PBEsol on r²SCAN+rVV10 geometries run on perovskite SrZrO3 with 1 Bi and 1 Li both substituting for Sr per 8 formula units, lowest in energy of the configurations tested, no applied stress, space group Pm, referred to pseudocubic axes a ≤ b ≤ c (remark: not checked against measurements) finished: mean Born effective charge Z*aa of O = -2.83 e, mean Born charge of oxygen in the b direction = -2.78 e, ⟨Z*cc⟩ of O = -2.82 e